Computed values

At the r2SCAN+rVV10 level, the V(001)/wz-Al0.67Sc0.33N(0001)/V(001) heterostructure under short-circuit conditions (8 cation planes thick, ordered alloy with zigzag chains of the rarer cation, bcc V strained to fit the film, single domain, planes counted from the interface that the polarization points away from) (remark: not checked against measurements; the electrode is strained by up to 5.4%; an interface reacted) shows a mean cation Bader charge in cation plane 1 of 1.70 e, a mean cation Bader charge in cation plane 2 of 2.23 e, a mean cation Bader charge in cation plane 3 of 2.23 e, a mean cation Bader charge in cation plane 4 of 2.23 e, a mean cation Bader charge in cation plane 5 of 2.23 e and a mean cation Bader charge in cation plane 6 of 2.23 e.
According to r2SCAN+rVV10, ZrCp(NMe2)3 adsorbed on bare Mo(110) (coverage 0.89 per nm², intact) has a net Bader charge on the adsorbate of -0.54 e and a work function change on adsorption of -1.67 eV.
According to ωB97M-V/SMD//B3LYP-D4, the SiH2-Si + HF reaction in water (Si–Si cleavage, (100)-like edge of the H-capped Si10 cage) (direct reaction in 1 M etchant without forming an adduct, 3 extra explicit solvent waters) (remark: this method missed its lab check) has a gas-phase electronic part of the Gibbs energy barrier at 25 °C of 88.9 kJ/mol, a continuum solvation part of the Gibbs energy barrier at 25 °C of -23.4 kJ/mol, a zero-point part of the Gibbs energy barrier at 25 °C of -6.2 kJ/mol, a thermal enthalpy part of the Gibbs energy barrier at 25 °C of 3.3 kJ/mol and an entropic (-TΔS) part of the Gibbs energy barrier at 25 °C of 45.8 kJ/mol.
According to r2SCAN+rVV10, a free-standing α-Al2O3(11-20) slab (corundum, R-3c) with 6 cation layers (top and bottom surfaces each with 1 H2O added per 36 Å², Miller indices of the 4.8 × 4.8 × 13.0 Å cell) (remark: this method missed its lab check) has a surface energy (mean of both faces, relative to the crystal and free H2O at 0 K) of 1.40 J/m² and an energy change from the bare film (per H2O taken up, negative if favorable) of -2.509 eV.